Calculated properties

Formula, Space group, Theory, Result
KNaCuBr4, P-1, r2SCAN+rVV10, E above hull 57 meV/atom; cohesive energy 2.94 eV/atom; calculated density 3.71 g/cm³
Ca6Pt5Ag, Cmmm, r2SCAN meta-GGA, total DOS at the Fermi energy calculated with SOC 0.18 per eV per atom